According to r2SCAN+U, Li2AgUCl8 [P-1, #2] has a sizes of spin moments (with spin-orbit coupling, U) of 1.02 μB and a net spin moment (with spin-orbit coupling) of 0.93 μB per formula unit.